Calculated properties

formula; symmetry; theory; remark; result
CrB-type GaLa; -; r²SCAN+rVV10; -; average volume per atom 27.6 Å3/atom
V₄CaO₈; C2/m; r²SCAN+U; the magnetic order is undecided; "largest local moment 1.43 Bohr magnetons; saturation magnetic polarisation J_s 0.42 T; lowest energy among non-FM spin configurations, referenced to FM 0.0 meV per magnetic atom"